Within r²SCAN, Cl-doped Σ3 (111)[1-10] symmetric tilt grain boundary in bcc W (area per solute atom of 0.70 nm²) (remark: not checked against measurements) is found to have a free surface segregation energy E_seg (bulk W substitutional reference, most stable site on either fracture surface, exothermic negative) of -7.48 eV.
Ru at the coincidence boundary between W (001) and TiN (001) (area per solute 0.80 nm², supercell with 8:9 surface cells, rotation angle 45°, in-plane strains in TiN of -0.2% and -0.2%) was studied in r²SCAN (remark: not checked against measurements; an idealized interface, with no sites tried inside the TiN), where its E_seg,FS (solute, bulk W substitutional site to TiN fracture surface, negative if bound) equals 2.11 eV.